## TiMnNiAl in F-43m
r2SCAN meta-GGA results
volume-normalised absorption cross-section of a small spherical particle in water over 400–700 nm: 9.3 μm²/μm³
volume-normalised absorption cross-section of a small spherical particle in water over 700–1350 nm: 2.6 μm²/μm³

## Sr₃Sn₄ in Cmcm, no. 63
r2SCAN meta-GGA results
volume-normalised absorption cross-section of a small spherical particle in water over 400–700 nm: 14 μm²/μm³
volume-normalised absorption cross-section of a small spherical particle in water over 700–1350 nm: 4.8 μm²/μm³

## Ta₃Nb₂B₆ in Cmmm, no. 65
r2SCAN meta-GGA results
volume-normalised absorption cross-section of a small spherical particle in water over 400–700 nm: 15 μm²/μm³
volume-normalised absorption cross-section of a small spherical particle in water over 700–1350 nm: 5.2 μm²/μm³

## Sr₄As in Pm3̄m, no. 221
r²SCAN+rVV10 results
volume-normalised absorption cross-section of a small spherical particle in water over 400–700 nm: 34 μm²/μm³
volume-normalised absorption cross-section of a small spherical particle in water over 700–1350 nm: 14 μm²/μm³

## BaGa2Sn3 in P6/mmm
r2SCAN meta-GGA results
volume-normalised absorption cross-section of a small spherical particle in water over 400–700 nm: 12 μm²/μm³
volume-normalised absorption cross-section of a small spherical particle in water over 700–1350 nm: 2.4 μm²/μm³

## NbRh₄Pt₄ in I4/mmm, no. 139
r2SCAN meta-GGA results
volume-normalised absorption cross-section of a small spherical particle in water over 400–700 nm: 7.8 μm²/μm³
volume-normalised absorption cross-section of a small spherical particle in water over 700–1350 nm: 2.8 μm²/μm³

## CuAuZn₆ in P1̄, no. 2
r2SCAN meta-GGA results
volume-normalised absorption cross-section of a small spherical particle in water over 400–700 nm: 11 μm²/μm³
volume-normalised absorption cross-section of a small spherical particle in water over 700–1350 nm: 3.5 μm²/μm³

## Y₂Au₃Al₆ in P6̄2m, no. 189
r2SCAN meta-GGA results
volume-normalised absorption cross-section of a small spherical particle in water over 400–700 nm: 14 μm²/μm³
volume-normalised absorption cross-section of a small spherical particle in water over 700–1350 nm: 6.3 μm²/μm³